DFT results

According to HSE06 on r2SCAN geometries, an O atom (bonded to 1 Ga and 2 Zn; 2.81 Å from the defect) at an O vacancy holding one H (charge +1; as H on metal; the missing O was bonded to 1 In, 1 Ga and 2 Zn; nearest metals Ga at 1.9 Å, Zn at 2.3 Å, Zn at 2.4 Å, In at 2.5 Å and Zn at 3.2 Å) in amorphous InGaZnO4 (remark: such values missed their lab check; a learned potential made the glass; the sign means little, as η is near 1) has a quadrupole coupling C_Q of ¹⁷O of -4.74 MHz.
At the r2SCAN level, an O atom (bonded to 1 Ga and 2 Zn; 3.58 Å from the defect) at an O vacancy (charge +2; the missing O was bonded to 2 Ga and 1 Zn; nearest metals Ga at 1.9 Å, Ga at 2.0 Å, Zn at 2.2 Å, Zn at 3.1 Å and Ga at 3.2 Å) in amorphous GaZnO_x (Ga/Zn = 1/1) (remark: such values missed their lab check; a learned potential made the glass) shows a quadrupole coupling C_Q of ¹⁷O of 4.32 MHz and a field-gradient asymmetry η of 0.36.
At the r2SCAN level, an O atom (bonded to 3 In and 1 Ga; 3.94 Å from the defect) at interstitial H (charge -1; as a hydroxyl; nearest metals Ga at 2.4 Å, Zn at 2.6 Å, Zn at 2.8 Å, In at 2.9 Å and Ga at 3.0 Å) in amorphous oxide with a metal composition of In:Ga:Zn = 4:2:3 (remark: such values missed their lab check; a learned potential made the glass; metals trap two of the electrons, and in HSE06 such forms are almost never as stable as charge +1) shows a quadrupole coupling C_Q of ¹⁷O of 1.84 MHz and a field-gradient asymmetry η of 0.29.
At the LAK on r2SCAN geometries level, an O atom (neighbours Ga at 1.90 Å (which has 3 O), Zn at 2.00 Å (4 O), Zn at 2.00 Å (4 O), Zn at 2.03 Å (4 O); 2.86 Å from the defect) at an O vacancy holding one H (charge -1; as H on metal; the missing O was bonded to 1 Ga and 2 Zn; nearest metals Zn at 1.8 Å, Zn at 2.1 Å, Zn at 2.7 Å, Zn at 2.7 Å and Ga at 2.9 Å) in amorphous GaZnO_x (Ga/Zn = 1/5) (remark: such values missed their lab check; a learned potential made the glass; metals trap two of the electrons, and in HSE06 such forms are almost never as stable as charge +1) shows a quadrupole coupling C_Q of ¹⁷O of -2.76 MHz and a field-gradient asymmetry η of 0.55.
At the HSE06 on r2SCAN geometries level, an O atom (bonded to 2 In and 2 Zn; 2.94 Å from the defect) at an O vacancy holding one H (charge +1; as H on metal; the missing O was bonded to 2 In and 2 Zn; nearest metals Zn at 2.0 Å, In at 2.2 Å, In at 2.2 Å, Zn at 2.5 Å and Zn at 3.5 Å) in amorphous oxide with a metal composition of In:Ga:Zn = 2:1:1 (remark: such values missed their lab check; a learned potential made the glass) shows a quadrupole coupling C_Q of ¹⁷O of -2.11 MHz.